Computed values

According to r2SCAN, CuLa<sub>4</sub>Si<sub>3</sub> (Pmm2, No. 25) has a bulk modulus K of 60 GPa.

According to r2SCAN, Ba3Au2Zn2P4 (P-3m1) has a bulk modulus K of 64 GPa.

According to r²SCAN+rVV10, PbTl<sub>4</sub>Te<sub>3</sub> (I4/mcm, No. 140) has a bulk modulus K of 33 GPa.

At the r²SCAN+U level, V<sub>2</sub>O<sub>3</sub>F<sub>2</sub> (P-1, No. 2) shows a bulk modulus K of 77 GPa.

At the r2SCAN level, AgAuF4 (I4/mcm) shows a bulk modulus K of 52 GPa.

According to r2SCAN, Pt<sub>3</sub>PdSr<sub>2</sub>Si<sub>4</sub> (P-4m2, No. 115) has a bulk modulus K of 122 GPa.

According to r2SCAN, InPdCoSc (F-43m, No. 216) has a bulk modulus K of 122 GPa.

At the r2SCAN level, InZn<sub>3</sub>Sc<sub>4</sub> (R-3m, No. 166) shows a bulk modulus K of 80 GPa.

At the r²SCAN+rVV10 level, Ba3Sr3As4P2 (P-62m) shows a bulk modulus K of 42 GPa.

At the r2SCAN level, Pt<sub>5</sub>CrV<sub>4</sub> (P4/mmm, No. 123) shows a bulk modulus K of 217 GPa.

At the r2SCAN level, ScCu<sub>2</sub>O<sub>4</sub> (C2/c, No. 15) shows a bulk modulus K of 186 GPa.

According to r²SCAN+U, Mn<sub>2</sub>O<sub>5</sub>P (C2/c, No. 15) has a bulk modulus K of 137 GPa.

According to r2SCAN, InZnNb<sub>6</sub> (Cmmm, No. 65) has a bulk modulus K of 164 GPa.

At the r2SCAN level, Al<sub>2</sub>GaP<sub>3</sub> (Cc, No. 9) shows a bulk modulus K of 89 GPa.

At the r2SCAN level, MgBa<sub>2</sub>SeO<sub>6</sub> (Fm-3m, No. 225) shows a bulk modulus K of 131 GPa.

According to r2SCAN, tetragonal aluminium sulphide has a bulk modulus K of 78 GPa.

At the r2SCAN level, LaCu2Zn5 (Immm) shows a bulk modulus K of 86 GPa.

According to r2SCAN, Rh<sub>4</sub>Y<sub>3</sub>Ca (P4/mmm, No. 123) has a bulk modulus K of 106 GPa.

According to r²SCAN+rVV10, ZnCsBr<sub>3</sub> (C2/m, No. 12) has a bulk modulus K of 13 GPa.

At the r2SCAN level, In<sub>6</sub>Pd<sub>3</sub>Ba<sub>2</sub> (P-62m, No. 189) shows a bulk modulus K of 56 GPa.

At the r2SCAN level, NbO<sub>5</sub>As (P4/n, No. 85) shows a bulk modulus K of 59 GPa.

At the r2SCAN level, Ir<sub>2</sub>Ta (I4<sub>1</sub>/amd, No. 141) shows a bulk modulus K of 324 GPa.

At the r2SCAN level, ZrTiZn4 (F-43m) shows a bulk modulus K of 116 GPa.

At the r²SCAN+U level, Ni3Ti3Te2O16 (Cm) shows a bulk modulus K of 121 GPa.